Computed values

amorphous InGaO_x (In/Ga = 1/2), O atom (bonded to 1 In and 2 Ga; 2.75 Å from the defect) at an O vacancy holding two H (charge +2; as one H on metal and a hydroxyl; the missing O was bonded to 2 Ga; nearest metals Ga at 1.8 Å, Ga at 2.0 Å, Ga at 2.7 Å, In at 3.3 Å and In at 3.5 Å) / HSE06 on r2SCAN geometries (remark: such values missed their lab check; a learned potential made the glass) / ¹⁷O QCC (C_Q) 5.57 MHz